NiFe3Cr2(PO4)6 (P1) by r2SCAN+U -> electrons per atom (filled shells, Ni 3d) 8.0, band centre from the valence band top (filled shells, Ni 3d) -3.34 eV, electrons per atom (filled shells, Fe 3d) 5.6, band centre from the valence band top (filled shells, Fe 3d) -5.62 eV, electrons per atom (filled shells, Cr 3d) 4.0, band centre from the valence band top (filled shells, Cr 3d) -2.45 eV